DFT results

Q: What does PBE+D3(BJ) give for the Br$_\text{Se}$ defect in tetragonal BaCu$_2$Se$_2$ (space group I4/mmm) (1/10 substitution) (remark: doubtful: it includes the strain energy of another functional's geometry)?
A: The substitution energy E$_{sub}$ is 0.7 eV.

Task: estimate the MACE-MPA-0 (machine-learned potential) result for HfSiN2O (space group Cc).
Answer: polycrystalline shear modulus in the Voigt-Reuss-Hill approximation 52.16 GPa, Young's modulus (Voigt–Reuss–Hill average) 137.0 GPa, largest normal-mode wavenumber at the simulation cell's Brillouin-zone center 921.5 cm⁻¹, VRH Poisson's ratio 0.313, speed of sound (longitudinal, polycrystalline) 5.922 km s⁻¹ and transverse elastic wave velocity in the polycrystal 3.088 km s⁻¹

Q: What does rVV10 give for trigonal Sc$_2$Ge$_2$S$_5$ (space group P$\bar{3}$m1)?
A: The polycrystalline shear modulus in the Voigt-Reuss-Hill approximation is 24.13 GPa, the Young's modulus (Voigt–Reuss–Hill average) is 61.69 GPa, the C$_{11}$ is 110.1 GPa, the C$_{12}$ is 32.58 GPa, the C$_{13}$ is 21.93 GPa and the C$_{33}$ is 63.12 GPa.

Task: estimate the vdW-DF-cx result for rhombohedral ScInGa$_2$O$_6$ (space group R3).
Answer: electron effective mass 0.28 m_e